First-principles data

scandium ruthenium gallium silicide Sc$_3$RuGa$_3$Si$_2$ in P-62m, no. 189 by r2SCAN (remark: metallic, and in good metals electrons carry most of the heat) => Pugh's ductility index (B/G) 1.55, longitudinal wave velocity 6.26 km s⁻¹, transverse wave speed c$_T$ 3.68 km s⁻¹, average sound speed v$_{avg}$ 4.08 km s⁻¹, Debye temperature T$_D$ 473 K, amorphous limit of the lattice thermal conductivity 1.2 W/mK